Computed values

Formula; Space group; Case; Functional; Remark; Result
cubic scandium trialuminide; Pm-3m; unsupported nanowire of diameter 0.61 nm with its axis along [111], made, Al9Sc3 per period, 12 atoms in total; RPBE on rescaled r²SCAN geometries; this method missed its lab check on elements' work functions; work function 3.78 eV
amorphous Al2O3 with 7.2×10¹⁴ OH/cm²; -; "MoO2Cl2 adsorbed on a full inhibitor layer of benzenethiol (bound by PhSH + OH* → C6H5S* + H2O; 2.7 per nm²), less one molecule per cell,, 1.11 nm² of surface per supercell"; transition-state theory on HSE06-D3(BJ)//r²SCAN+rVV10; "not checked against measurements; one patch of a glass that a learned potential made; the slab has a lower form; with estimated vibrations"; "Arrhenius activation energy of molecular desorption at 400 °C 1.28 eV; log10(k_des/s⁻¹) for molecular desorption at 250 °C 4.9; log10(k_des/s⁻¹) for molecular desorption at 400 °C 7.7; log10(k_des/s⁻¹) for molecular desorption at 550 °C 9.4"